Simulation summary

| Formula | Symmetry | System | Functional | Result | observed |
|---|---|---|---|---|---|
| CuC₂N₂H₁₀Cl₄ | P2₁/c | - | r2SCAN+rVV10 | calculated density 2.15 g cm⁻³; decomposition energy ΔE_d (compound minus competing phases) 54 meV/atom; cohesive energy per atom 3.59 eV/atom | - |
| K₄O₅Rb₂Zn₂ | P4₂/mnm | - | r2SCAN+rVV10 | total magnetic moment per atom 0.00 μB per atom | - |
| calcium-ferrite-type CaO₄V₂ | - | - | PBEsol+DMFT at 600 K | DMFT fractional weight of one magnetic ion species in the states at the poorer gap edge 88 % | - |
| Ti2VO4 | Cc | - | HSE06 | maximum local magnetic moment 2.14 Bohr magnetons; volume magnetization μ_0M 0.00 T; energetic preference for ferromagnetism over the lowest-lying alternative ordering -10 meV per magnetic atom | - |
| Gd₅Pt₃ | P6₃/mcm | - | r²SCAN | E_form -0.98 eV/atom | - |
| GeSSe | P2₁/c | - | r²SCAN | calculated density 3.70 g cm⁻³; decomposition energy ΔE_d (compound minus competing phases) 8 meV/atom; cohesive energy per atom 3.47 eV/atom | GeSSe (α): density 4 g/cm³ |
| Ga₅Ti₄Zn | P4/m | (130) facet | r²SCAN | E_vac − E_F 4.16 eV | - |
| Ag₂S₃Si | Cmc2₁ | - | TASK | calculated E_g^dir − E_g (TASK) 0.40 eV | - |